Simulation summary

[r²SCAN] monoclinic SrZn2In3 (C2/m): Zn–Zn nearest-neighbor distance = 2.43 Å, first-neighbor distance r(Zn–In) = 2.72 Å, first-neighbor distance r(Sr–Zn) = 3.38 Å